Calculated properties

formula & system & method & remark & increase in Gibbs energy at 25 °C across the pair of points setting the barrier in ωB97M-V [kJ/mol] \\
\hline
wet-etch step in which H$_2$SO$_4$ in water breaks the Si-O bond of the SiO$_2$ cluster model Si(OSiH$_3$)$_2$F-OSiH$_3$ & associative mechanism, 3 additional explicit waters, preformed etchant complex at 1 mol/L & B3LYP-D4/C-PCM & this method missed its lab check & 71.0 \\
wet-etch step in which HCl in water breaks the Si-O bond of the SiO$_2$ cluster model Si(OSiH$_3$)F$_2$-OSiH$_3$ & associative mechanism, 3 additional explicit waters, preformed etchant complex at 1 mol/L & B3LYP-D4/C-PCM & this method missed its lab check & 113.4 \\
reaction of aqueous NH$_2$O⁻ with Si(OSiH$_3$)$_3$-H (a cluster model of the native oxide on silicon) that breaks the Si-H bond & associative pathway, 3 additional explicit waters, etchant concentration 1 mol/L & B3LYP-D4/C-PCM & this method missed its lab check & 66.8 \\
the aqueous cleavage of the Si-H bond of Si(SiH3)(CH3)(OH)-H (a cluster model of silicon with carbon) by water & 3 further explicit waters, in pure water, associative path & B3LYP-D4/C-PCM & this method missed its lab check & 130.9 \\
hydrolysis of the Ge–Si bond in the SiGe cluster model GeH$_2$(SiH$_3$)-SiH$_3$ by H2O in aqueous solution & direct reaction in pure water with 3 more waters included explicitly, no intermediate adduct & B3LYP-D4/C-PCM & this method missed its lab check; ωB97M-V's barriers for Ge and SiGe are far above those from measured etch rates & 204.1 \\
reaction of the SiO$_2$ model cluster Si(OH)F$_2$-OSiH$_3$ with OH⁻ and N(CH$_3$)$_4$⁺ in water that breaks the Si–O bond & associative mechanism, 3 additional explicit waters, preformed etchant complex at 1 mol/L & B3LYP-D4/C-PCM & this method missed its lab check & 56.4 \\
breaking of the Si–C bond in Si(OH)$_3$-CH$_2$SiH$_3$ (model cluster for SiC or SiCO) by aqueous HF & 3 extra explicit H2O, [etchant] = 1 M, dissociative mechanism & B3LYP-D4/C-PCM & this method missed its lab check & 154.7 \\
aqueous Si–Si hydrolysis of the silicon model cluster SiF$_3$–SiH$_3$ & microsolvated by 3 additional waters, in pure water, associative channel & B3LYP-D4/C-PCM & this method missed its lab check & 114.0 \\
reaction of HF with the SiF$_2$O(SiH$_2$O)$_2$ ring (a cluster representing strained SiO$_2$) in water that breaks the Si–O bond of SiF$_2$-O & associative pathway, 3 additional explicit waters, etchant concentration 1 mol/L & B3LYP-D4/C-PCM & this method missed its lab check & 41.1 \\
the aqueous cleavage of the Ga-Sb bond of Ga(OH)2(H2O)-SbH2 (a cluster model of GaSb) by HBr & 3 further explicit waters, etchant at 1 mol/L, its parts already together, direct path with no adduct & B3LYP-D4/C-PCM & this method missed its lab check; a lower path may exist; the metal has fewer neighbors than in many solids, so may react far more easily than its film; the metal may hold too few waters; ωB97M-V's barriers on metals are below measured ones & 81.7 \\
Si–N bond cleavage in Si(NHSiH$_3$)(NH$_2$)$_2$-NHSiH$_3$ (silicon nitride cluster model) via acid hydrolysis with aqueous H$_3$O⁺ & associative pathway, 3 additional explicit waters, etchant concentration 1 mol/L & B3LYP-D4/C-PCM & this method missed its lab check; probably overstates the barrier, as another protonated group would leave first; ωB97M-V's Si-N barriers are far below those from measured etch rates & 60.8 \\
the aqueous cleavage of the Si-O bond of Si(OH)3-OTi(OH)3 (a cluster model of a silicate of Ti) by H3PO4 & 3 further explicit waters, etchant at 1 mol/L, associative path & B3LYP-D4/C-PCM & this method missed its lab check; a lower path may exist; the metal has fewer neighbors than in many solids, so may react far more easily than its film; the metal may hold too few waters; forms with a further bridge, which can be much lower, were left out & 69.1 \\
the aqueous cleavage of the Si-O bond of Si(OSi(OH)3)2F-OSi(OH)3 (a cluster model of SiO2) by F⁻ & 3 further explicit waters, etchant at 1 mol/L, associative path & B3LYP-D4/C-PCM & this method missed its lab check & 83.8 \\
the aqueous cleavage of the Si-N bond of Si(OH)3-NHSiF3 (a cluster model of silicon nitride) by OH⁻ & 3 further explicit waters, etchant at 1 mol/L, associative path & B3LYP-D4/C-PCM & this method missed its lab check; a lower path may exist; ωB97M-V's Si-N barriers are far below those from measured etch rates & 99.5 \\
the aqueous cleavage of the Si-N bond of Si(CH3)(OH)2-NHSiH3 (a cluster model of SiCN) by acid hydrolysis with H3O⁺ & 3 further explicit waters, etchant at 1 mol/L, associative path & B3LYP-D4/C-PCM & this method missed its lab check; ωB97M-V's Si-N barriers are far below those from measured etch rates & 51.9 \\
HF-induced Si–Si bond scission in the silicon model cluster SiHF$_2$–SiH$_3$ in the aqueous phase & associative pathway, 3 additional explicit waters, etchant concentration 1 mol/L & B3LYP-D4/C-PCM & this method missed its lab check & 100.0 \\